Bi2IO4Tl [#123] was studied in HSE06, where its computed min. direct gap equals 2.72 eV.

Na2CdSe2 [Ibam] was studied in HSE06, where its enthalpy of formation equals -1.0 eV per atom.

B2BiLuO6 [#7] was studied in PBEsol, where its magnetic moment equals 0.0 μB/atom.

Within DD-r2SCANH with spin-orbit coupling, LuMg2TaO6 (lutetium magnesium tantalum oxide) [#146] is found to have an energy by which the lowest direct gap exceeds the band gap with the DD-r2SCANH functional of 0.06 eV.

Within PBEsol, TaCrB3 [Cmcm] is found to have an atomic volume of 9 Å³/atom.

Within r2SCAN+U+rVV10, KMnCl4 (potassium manganese chloride) [#2] is found to have a magnetic moment of 0.7 μB/atom.

Within PBEsol, K3Nb5O10 (potassium niobium oxide) [#5] is found to have an enthalpy of formation of -2.5 eV per atom.

Within PBE, KFeAs (potassium iron arsenide) [#129] is found to have an atomic volume of 28 Å³/atom.

MnInF3 [Pm-3m] was studied in r2SCAN+U, where its atomic volume equals 15 Å³/atom.

Within r2SCAN, MoAl3 intermetallic [#71] is found to have a D_calc of 4.91 g cm⁻³, an E_compound − E_competing phases of 44 meV/atom, a cohesive energy E_c of 4.41 eV per atom and a total DOS at the Fermi energy of 0.33 per eV per atom.

Within HSE06, Hg2O4Si [#70] is found to have a computed electronic band gap of 3.2 eV.

Within r2SCAN, MgMn2Pd4Sb (magnesium manganese palladium antimonide) [#123] is found to have a D_calc of 8.86 g cm⁻³, a cohesive energy E_c of 3.91 eV per atom and a total DOS at the Fermi energy of 0.30 per eV per atom.